First-principles data

An O atom (bonded to 1 In, 1 Ga and 1 Zn; 1.95 Å from the defect) at an O vacancy holding two H (charge +2; as one H on metal and a hydroxyl; the missing O was bonded to 3 In and 1 Zn; nearest metals In at 1.8 Å, Zn at 2.0 Å, In at 2.4 Å, In at 2.6 Å and Ga at 3.5 Å) in glassy InGaZnO4 was studied in r2SCAN (remark: such values missed their lab check; a learned potential made the glass; includes a lasting rearrangement of the glass), where its quadrupole coupling C_Q of ¹⁷O equals 3.06 MHz and its field-gradient asymmetry η equals 0.64.